DFT results

crystal  space group  theory  reflectivity at 450 nm [%]  reflectivity at 550 nm [%]  reflectivity at 633 nm [%]  reflectivity at 650 nm [%]
Cu2MgSbS4  I-42m, No. 121  r²SCAN  28  29  26  24
Cu2TiSn  P4/mmm, No. 123  r²SCAN  43  39  47  49